PBEsol run on a-InGaZnO4 terminated by OH at an areal density of 6.9 nm⁻², band of the O-H stretch of OH bonded to Ga and In (one mode per cell) at the reacting site after the step O-H* + AlMe3 → O-AlMe2* + CH4, 1.2 nm² cell (remark: such values missed their lab check in r2SCAN+rVV10; one small patch, and a learned potential made the glass; the product may have lower forms) finished: vibrational frequency in the harmonic approximation = 3687 1/cm
HSE06 run on alpha-quartz silicon dioxide (P3221), sodium in an interstitial position paired with gallium substituting for silicon (Na_i–Ga_Si), charge +1, spin 1/2, about C1 symmetry, nucleus: Ga with 4 O at 1.75 to 1.97 Å, part of the defect, 1.97 Å from the atom with the most spin (remark: HSE06, which gave the structure, may spread the hole too far; the isotropic part lacks core polarization) finished: principal value of A(⁶⁹Ga) closest to zero = -59.1 MHz, ⁶⁹Ga A-tensor eigenvalue of intermediate magnitude = -59.7 MHz, ⁶⁹Ga A-tensor eigenvalue of largest magnitude = -63.6 MHz
HSE06 run on an O vacancy with added NH near the interface of amorphous La2O3 on amorphous SiO2, 0.5 Å into the amorphous La2O3 from interface 1 (remark: one site in one model; a nearby site is lower; a lower state of another sort isn't counted; a lower structure may be missing; the passivant doesn't stay bonded at the defect; a lower electronic state wasn't relaxed; includes a wider rearrangement of the stack; an unsure charge correction; its depth differs with its charge; not checked against measurements) finished: energy cost of removing the bound NH as a free radical when εF lies at the valence band maximum (VBM) of amorphous La2O3 = 11.23 eV
r²SCAN ΔSCF on r²SCAN+rVV10 geometries run on (-111) face of monoclinic-phase HfO2 hydroxylated to 2.3 terminal and 2.3 bridging OH nm⁻² with 2.3 coadsorbed H2O nm⁻², surface Hf atom (bonded to 7 O; 2.0 Å below the adsorbate-free surface's top heavy atom) beside reacted HCl (split into Cl (on Hf) and H (on O)), coverage 0.76 per nm² (remark: its lab check passed, but had no case like this; other products may be lower; less sure for a transition metal in a compound) finished: Hf 4f7/2 binding energy shift relative to the substrate peak = 0.25 eV, initial-state component of the Hf 4f7/2 binding energy shift with respect to the substrate line = 0.10 eV, screening component of the substrate-referenced hafnium 4f7/2 binding-energy shift = 0.15 eV
r²SCAN+rVV10 run on initially bare α-Al2O3(1-102), after replacing 12.3 O per nm² by S, 1.22 nm² cell (remark: a rebuilt layer, which a real surface needn't reach) finished: ΔE_vac vs. the unmodified surface (referenced to the potential deep in the slab) = 2.00 eV
r²SCAN+rVV10 run on bilayer of ZrSSe (S-Zr-Se from the bottom) in AbC BaC stacking, sites lettered from the bottom, anions in capitals finished: vertical separation between the closest atomic planes of neighboring layers = 3.118 Å, rigid-layer shear mode frequency = 14.9 1/cm, rigid-layer breathing mode frequency = 34.4 1/cm
r²SCAN on HSE06 geometries run on 4H-SiC (P63mc), Mg on Si's site next to P on C's site, 4H polytype, charge +1, spin 1, on the quasi-cubic site of C and the quasi-cubic site of Si, about Cs symmetry, nucleus: C with 4 Si at 1.87 to 1.90 Å, 2.84 Å from the atom with the most spin, mean of 2 alike (remark: in a test radical the isotropic part was over 25% off the all-electron value) finished: isotropic ¹³C hyperfine coupling constant = 9.20 MHz, dipolar ¹³C hyperfine coupling constant T (A∥ = a_iso + 2T) = 4.43 MHz
HSE06 on r²SCAN geometries run on amorphous In-Ga-Zn-O (In:Ga:Zn = 4:1:1), In atom (bonded to 5 O at 2.12 to 2.22 Å), defect-free, quenched sample 7 (remark: such values missed their lab check, which had only other elements; a learned potential made the glass) finished: ¹¹⁵In NMR quadrupolar coupling parameter C_Q = 127 MHz